| Crystal | Symmetry | Case | Functional | Remark | Result |
|---|---|---|---|---|---|
| monoclinic Ni$_{18}$ZnGa$_{11}$Al$_{6}$ | No. 6 | (001) face | RPBE | on the Ni6ZnGa5 side of (001), next to Ni | RPBE activation energy for H$_{2}$ dissociation from the gas phase 0.37 eV; E$_{TS}$ for H$_{2}$ dissociation in RPBE 0.37 eV |
| Ni3GaAlSi4 | Imm2, No. 44 | (101)-oriented surface | RPBE | on the AlSi2 side of (101), next to Al and Ni | RPBE activation energy for H$_{2}$ dissociation from the gas phase 0.63 eV; E$_{TS}$ for H$_{2}$ dissociation in RPBE 0.63 eV; final-state energy E$_{FS}$ for H$_{2}$ dissociation (adjacent fragments, RPBE) 0.00 eV |
| orthorhombic Hf$_{4}$Zr$_{2}$Sn$_{3}$N$_{4}$ | No. 25 | (010) face | RPBE | on (010), next to Sn | RPBE activation energy for H$_{2}$ dissociation from the gas phase 1.28 eV; E$_{TS}$ for H$_{2}$ dissociation in RPBE 1.28 eV; final-state energy E$_{FS}$ for H$_{2}$ dissociation (adjacent fragments, RPBE) 0.77 eV |
| monoclinic Rh$_{4}$GaGeAs$_{2}$ | No. 6 | (011) face | RPBE | on the As side of (011), next to Rh | RPBE activation energy for H$_{2}$ dissociation from the gas phase 0.23 eV; final-state energy E$_{FS}$ for H$_{2}$ dissociation (adjacent fragments, RPBE) 0.11 eV |
| trigonal Ni$_{3}$Ga$_{2}$GeSi$_{3}$ | No. 156 | (0001) face | RPBE | on the Si side of (0001), next to Ni | RPBE activation energy for H$_{2}$ dissociation from the gas phase 0.97 eV; E$_{TS}$ for H$_{2}$ dissociation in RPBE 0.97 eV |
| triclinic Ba$_{20}$OTe$_{19}$ | No. 2 | (001) face | RPBE | on (001), nearest to O | RPBE activation energy for H$_{2}$ dissociation from the gas phase 0.16 eV; E$_{TS}$ for H$_{2}$ dissociation in RPBE 0.16 eV |
| orthorhombic ordered TiGe$_{0.5}$Si$_{1.5}$ | No. 51 | (001) face | RPBE | on (001), next to Ge and Ti | RPBE activation energy for H$_{2}$ dissociation from the gas phase 1.03 eV; E$_{TS}$ for H$_{2}$ dissociation in RPBE 1.03 eV; final-state energy E$_{FS}$ for H$_{2}$ dissociation (adjacent fragments, RPBE) 0.93 eV |
| rhombohedral Ti$_{5}$C$_{4}$O$_{2}$ | No. 166 | (0001) face | RPBE | on (0001), next to O and Ti | RPBE activation energy for H$_{2}$ dissociation from the gas phase 2.61 eV; E$_{TS}$ for H$_{2}$ dissociation in RPBE 2.61 eV |
| Hf4In2C3 | P-3m1 | (0001) surface | RPBE | on (0001), next to In | RPBE activation energy for H$_{2}$ dissociation from the gas phase 1.33 eV; E$_{TS}$ for H$_{2}$ dissociation in RPBE 1.33 eV; final-state energy E$_{FS}$ for H$_{2}$ dissociation (adjacent fragments, RPBE) 0.60 eV |
| cubic LiIrAl$_{2}$ | No. 225 | (111) face | RPBE | on (111), next to Al and Ir | RPBE activation energy for H$_{2}$ dissociation from the gas phase 0.65 eV; E$_{TS}$ for H$_{2}$ dissociation in RPBE 0.65 eV |